Calculated properties

With HSE06, we obtain for an O atom (bonded to 1 Ga at 1.82 Å and 2 Zn at 1.84 to 1.93 Å; 4.4 Å from the defect's centre; 1.3 Å into the amorphous InGa3Zn2O8 from the interface) at an O vacancy with added N (charge -1; 1.0 Å into the amorphous HfO2 from the interface) in a stack of bilayer of a-HfO2 on top of a-InGa3Zn2O8 (remark: one small model of the interface) an intrinsic-atomic-orbital (IAO) charge of O (ground state) of -1.15 e. With HSE06, we obtain for a complex of Ge at the Si position and Mg at the Si position in β-trisilicon tetranitride (charge -1, spin 1/2, about Cs symmetry, nucleus: Si with 4 N at 1.72 to 1.73 Å, 1.73 Å from the atom with the most spin) (remark: the isotropic part lacks core polarization) a principal ²⁹Si hyperfine value (smallest in size) of 28.4 MHz, a principal ²⁹Si hyperfine value (middle in size) of 28.8 MHz and a principal ²⁹Si hyperfine value (largest in size) of 29.7 MHz.